First-principles data

Compound  Space group  Case  Functional  Remark  Result
In-Ga-Zn oxide (amorphous, 5:1:6 metal atomic ratio)  -  O atom (bonded to 2 In and 1 Ga at 1.85 to 2.25 Å), defect-free quenched configuration #1  r2SCAN with semicore states  such values missed their lab check; a learned potential made the glass  oxygen-17 quadrupolar coupling C_Q 4.67 MHz
borophosphosilicate glass with three B and two P to 14 Si (modelled as Si28B6P4O75)  -  one Kr atom, at one cell's lowest site, centred 3.09 Å from the nearest atom of the undisturbed glass, closest contact Kr to O 3.23 Å, at rest  r2SCAN+rVV10  the glass is a bond-switching model  Bader atomic charge Q(Kr) 0.02 e; Δr$_{max}$ of the host atoms 0.13 angstrom; strain energy E$_{strain}$ of the host glass 0.01 eV
Ga,Nb-codoped polar orthorhombic HfO$_{2}$ (Pca2₁) with 12.5% Ga and 12.5% Nb on the cation sites  -  fully relaxed at zero stress, one Hf$_{24}$Ga$_{4}$Nb$_{4}$O$_{64}$ special quasirandom structure, uniform switching path that exchanges the polar and spacer layers  r2SCAN meta-GGA  not checked against measurements  switching barrier E$_{b}$ 12.2 meV per formula unit; relative energy of the reversed state (initial state = 0, dopants not redistributed) 9.7 meV per formula unit; P$_{s}$ along c (ΔP/2) 35.4 μC/cm²
transition state 1 in the aqueous-phase In–N scission of the InN model cluster In(OH)$_{2}$(H$_{2}$O)-NH$_{2}$ by H$_{3}$PO$_{4}$  -  3 further explicit waters, etchant at 1 mol/L, a path on which the metal first binds the new group; at this point: In-O forms  ωB97M-V/SMD//B3LYP-D4  -  In-N WBO (bond to leaving group) 0.40; intrinsic atomic orbital (IAO) charge on the In center 1.60 e; IAO charge on the leaving N -0.80 e; Wiberg bond order of the In–O bond being formed 0.09
gaseous Al(NH3)  -  name: amminealuminium  ωB97M-V//ωB97X-D3(BJ)  -  Al 3p weight in the excess-electron MO of the fragmented anion 100 %; r$_{rms}$ of the excess-electron orbital (fragmented anion) 2.7 angstrom
wurtzite gallium nitride  -  tungsten atom occupying a gallium lattice site, total magnetic moment 1 μB for q = +2 and 2 μB for q = +1  r2SCAN + one-dimensional multiphonon theory with HSE06 coupling  from an extrapolated curve; other routes probably dominate; such values missed their lab check badly, and real capture can be far faster  σ$_{p}$ (direct multiphonon, 300 K, q = +1) 1.7e-22 cm²
H-covered Si(001)-2×1, with its top layer of Ge  -  reaction H* + H* → H2(g) (recombinative desorption; both atoms leave one Ge atom) with both atoms from the first of two neighbouring top atoms that aren't dimerised (GeH-H and GeH-H), 2.36 nm² cell  r2SCAN+rVV10  not checked against measurements; includes a rearrangement after desorption  desorption energy of the gaseous product -0.22 eV
the reaction SiI* → I* + Si* on Ni/Si-terminated NiSi(111)  -  -  r2SCAN+rVV10//rev-vdW-DF2  the same calculation in rev-vdW-DF2 missed its lab check  activation barrier relative to the adsorbed reactant 0.44 eV
ZnEt2 adsorbed on β-Si3N4(0001) with 6.0 F and 6.0 NH per nm²  -  non-dissociative adsorption, θ = 0.67 nm⁻²  r2SCAN+rVV10  -  net charge of the adsorbed species by Bader partitioning 0.04 e; ΔE$_{vac}$ on adsorption -0.06 eV
an O vacancy near the interface of SiO2 on 4H-SiC(1-100)  -  3.2 Å into the amorphous SiO2 from interface 2, at a site bonded to 2 Si  r2SCAN meta-GGA  one site in one model; not converged with the cell's size; the same calculation in HSE06 missed its lab check  U_eff (q = +1) -0.98 eV
reaction Ti(CH3CH(CH2)CH3)CpCl2* → TiCpCl2* + CH3CH(CH2)CH3* on Al-terminated Al3Ti(110)  -  -  r2SCAN+rVV10//rev-vdW-DF2  the same calculation in rev-vdW-DF2 missed its lab check; may include the slab's own magnetism; the saddle is mainly another motion than the bond's breaking  activation barrier relative to the adsorbed reactant 0.63 eV
Ni in place of one Al atom 4.0 Å below the Al-terminated Al3Ta(110) surface  -  -  rev-vdW-DF2  -  vertical position of Ni above the clean surface's outermost atoms -3.86 angstrom; Ni off-centering distance 0.11 angstrom; Ni–Ta nearest-neighbour distance 2.63 angstrom; Ni–Al nearest-neighbour distance 2.73 angstrom; QTAIM charge of Ni -0.87 e; max. host atom displacement 0.08 angstrom
P21/c monoclinic phase of HfO$_{2}$ with Sr dopants at 6.25% of cation sites and charge-neutralizing O vacancies at 3.12% of sites  -  zero stress, one Hf$_{30}$Sr$_{2}$O$_{62}$ special quasirandom structure (SQS)  DFT (PBEsol)  not checked against measurements  average high-frequency dielectric constant ε$_{∞}$ 4.82
CHCHCHCHCHCHCCH* → CHCHCHCHCCH* + C$_{2}$H$_{2}$* on Al-terminated θ-CuAl$_{2}$(001)  -  -  harmonic transition-state theory on r2SCAN+rVV10//rev-vdW-DF2  the same calculation in rev-vdW-DF2 missed its lab check on barriers; the surface itself rearranges  base-10 logarithm of the forward reaction rate constant in s⁻¹ at 200 °C -3.0; base-10 logarithm of the forward reaction rate constant in s⁻¹ at 300 °C 0.0; base-10 logarithm of the forward reaction rate constant in s⁻¹ at 400 °C 2.1; log10(k$_{rev}$/s⁻¹) at 300 °C, per site at unit coverages -3.2
MoP (molybdenum phosphide)  P-6m2  isolated [0001] wire in vacuum, 1.56 nm in diameter,, 42 atoms/cell, cell formula Mo$_{21}$P$_{21}$  PBEsol + non-self-consistent spin-orbit coupling on rescaled r2SCAN geometries  functionals differ widely on its moments; its moments gain little, and may vanish with more k-points; run without spin, though it may be magnetic  N(E$_{F}$) 0.771 states/(eV atom)
aqueous cleavage of the Si-O bond of SiF3-OAs(OH)2 (a cluster model of arsenic-doped oxide) by acid hydrolysis with H3O⁺  -  3 extra explicit H2O, [etchant] = 1 M, associative pathway  ωB97M-V/SMD//B3LYP-D4  this method missed its lab check; probably too high, as the hydronium must stay beside the bond  ΔE$_{elec}$ of the reactant complex vs. separated reactants -33.1 kJ mol⁻¹; electronic energy of the first saddle point (Si–O bond formation) measured from the separated reactants -32.9 kJ mol⁻¹; E$_{el}$(INT1, adduct) − E$_{el}$(separated reactants) -42.3 kJ mol⁻¹; electronic energy of the hydrogen-transfer transition state (TS2) referenced to the infinitely separated reactants -17.6 kJ mol⁻¹; electronic energy ΔE of intermediate 2 (adduct) referenced to the free reactants -24.1 kJ mol⁻¹; third-step (H transfer) transition-state electronic energy relative to the reactants at infinite separation -23.7 kJ mol⁻¹
substitutional N on the O site in amorphous In-Zn-O (In:Zn = 1:1)  -  O site whose first shell was Zn (1.97, 1.98, 2.02 Å) and In (2.21 Å), electron chemical potential at the CBM, atomic chemical potentials set by ½N$_{2}$ and ½O$_{2}$  HISS  a learned potential made the glass; not checked against measurements, and a related check on crystals missed; one site in one model  energy required to form the defect in charge state +1 5.80 eV; energy required to form the defect in charge state -1 3.93 eV
amorphous oxide of In and Ga in the atomic ratio 1:5  -  O atom (bonded to 3 Ga; 2.79 Å from the defect) at interstitial H (charge -1; as H on metal; nearest metals Ga at 1.6 Å, Ga at 2.6 Å, Ga at 3.1 Å, Ga at 3.2 Å and Ga at 3.3 Å)  r2SCAN meta-GGA  not checked against measurements; a learned potential made the glass; usually not the lowest form at this charge; without the cell's charged background, about 0.2 eV higher per unit of positive charge; with the core hole its sign may differ  initial-state ΔBE(O 1s) vs. the O mean in the defect-free film -0.07 eV; ΔE$_{B}$(O 1s, initial state) with respect to the same site in the defect-free cell -0.21 eV
gas-phase ion-pair formation e⁻ + Ta(NEt)H3 → Ta(NEt)H2⁺ + H⁻ + e⁻  -  -  B2GP-PLYP-D3(BJ)//ωB97X-D3(BJ)  not checked against measurements  0 K thermochemical limit for the reaction 9.76 eV
amorphous SiO2 with 4.1 Si-CH3 per nm²  -  recoil ejection of Si(CH3)2 from the surface, center-of-mass impulse on Si(CH$_{3}$)$_{2}$ along the outward normal, with its Si atom 2.64 Å below the highest atom and 2 Si-O bonds to the substrate, cell area 1.45 nm², T = 0 K  r2SCAN+rVV10 on r2SCAN geometries  not checked against measurements; a learned potential made the glass  unrelaxed removal energy of neutral Si(CH$_{3}$)$_{2}$ (all atoms fixed) 11.48 eV
CoSi2  Fm-3m  off-center Mo on Co's site  DFT (PBEsol)  not checked against measurements  defect formation energy relative to the lowest-energy Mo site at the Co-rich limit where a native defect becomes spontaneous 1.63 eV; defect formation energy relative to the lowest-energy Mo site at the Si-rich limit where a native defect becomes spontaneous 0.77 eV; defect formation energy relative to the lowest-energy Mo site, with chemical potentials halfway between their extremes 1.20 eV
star-C4 adsorbed on Al/Sc-terminated Al3Sc(111)  -  star-C4: three bare carbon atoms around a fourth  r2SCAN+rVV10//rev-vdW-DF2  the same calculation in rev-vdW-DF2 missed its lab check  formation energy (reference species: CH$_{4}$(g), H$_{2}$(g)) 7.38 eV
fragmentation of gas-phase Zr(NH$_{2}$)$_{4}$⁺ to NH$_{2}$⁺ and neutral Zr(NH$_{2}$)$_{3}$  -  -  ωB97M-V//ωB97X-D3(BJ)  not checked against measurements  0 K dissociation energy 7.23 eV
W (tungsten)  Im-3m  silicon on a lattice site  r2SCAN meta-GGA  -  partial charge on silicon from Bader analysis -0.40 e; Si magnetic moment 0.0 Bohr magnetons; Ω$_{rel}$ -3.3 Å3; shortest silicon-tungsten distance 2.75 angstrom
amorphous oxide of In and Zn in the atomic ratio 1:5  -  hydroxyl's H at interstitial H (charge -1; with two electrons trapped on metals)  LAK on r2SCAN geometries  such values missed their lab check, which had only other elements; a learned potential made the glass; most sites may ionize in a larger cell; some sites include a lasting rearrangement of the glass; most sites are probably less stable than at charge +1  mean magnitude of the ²H quadrupolar coupling constant C_Q over 8 sites 0.220 MHz; minimum magnitude of the ²H quadrupolar coupling constant C_Q over 8 sites 0.140 MHz; unsigned quadrupolar coupling C_Q of the ²H nucleus, greatest value among 8 sites 0.301 MHz; site-to-site variation in the absolute ²H quadrupole coupling constant C_Q (1σ, 8 sites) 0.062 MHz; ²H quadrupole coupling e²qQ/h (C_Q), average magnitude over the 3 sites with the H-bearing O bonded to 1 In and 2 Zn 0.228 MHz; size of the quadrupole coupling C_Q of ²H (mean over the 3 sites where its O is bonded to 3 Zn) 0.192 MHz
uncharged aqueous species [Cd(NO$_{3}$)(OH)(H$_{2}$O)$_{4}$]  -  distorted octahedral, singlet, ligand bound by 1 O; ligand, in any protonation state: nitrate  ωB97M-V/SMD//B3LYP-D4 with no outer waters  -  IAO charge on Cd 1.57 e; NO$_{3}$ ligand charge (IAO) -0.88 e; IAO charge per coordinated H2O (avg.) 0.02 e; partial charge on the hydroxide ligand from intrinsic atomic orbital analysis -0.77 e; max q$_{IAO}$(H) 0.431 e
reaction Rh(EtCp)(cod)(g) + 81/2 O3(g) → Rh(s) + 15 CO2(g) + 81/2 O2(g) + 21/2 H2O(g)  -  cod: 1,5-cyclooctadiene  optB88-vdW//rev-vdW-DF2  this method missed its lab check, putting depositions too far uphill  reaction energy without zero-point or thermal corrections -138.73 eV; ΔG at 200 °C with each gas at 1 bar -155.30 eV; ΔG at 300 °C with each gas at 1 bar -158.90 eV; ΔG at 400 °C with each gas at 1 bar -162.40 eV
low-density amorphous structure of InGaZnO$_{4}$ at 4.75 grams per cubic centimetre  -  Ga atom (bonded to 4 O at 1.80 to 1.89 Å) (the lower in coupling of 2 such), defect-free quenched configuration #8  r2SCAN meta-GGA  such values missed their lab check; a learned potential made the glass  ⁷¹Ga quadrupole coupling C_Q (eQV_zz/h) 19.5 MHz; electric-field-gradient (EFG) asymmetry η 0.84
the gas-phase dissociative electron attachment e⁻ + MoMeF → MoF⁻ + CH3  -  -  PBE0-D3(BJ)//ωB97X-D3(BJ)  not checked against measurements; a ground state's spin is unsure  0 K thermochemical limit for the reaction 1.76 eV
In-Ga-Zn oxide (amorphous, 10:1:1 metal atomic ratio)  -  O atom (bonded to 2 In and 2 Zn; 4.00 Å from the defect) at an O vacancy (charge 0; the missing O was bonded to 2 In and 1 Ga; nearest metals In at 1.7 Å, In at 1.8 Å, Ga at 2.2 Å, In at 3.6 Å and Zn at 3.8 Å)  HSE06 on r2SCAN geometries  such values missed their lab check; a learned potential made the glass; it may ionize in a larger cell  oxygen-17 quadrupolar coupling C_Q 2.59 MHz
gaseous Ti(C5Me5)⁻  -  triplet, anion of: (pentamethylcyclopentadienyl)titanium  B2GP-PLYP-D3(BJ)//ωB97X-D3(BJ)  the singlet is spin-contaminated, so the true gap is probably about twice this; a ground state's spin is unsure  electronic energy difference (singlet minus triplet) 0.42 eV
the gas-phase dissociative electron attachment e⁻ + MoCl2Br → MoClBr⁻ + Cl  -  -  ωB97M-V//ωB97X-D3(BJ)  not checked against measurements  0 K thermochemical limit for the reaction 1.43 eV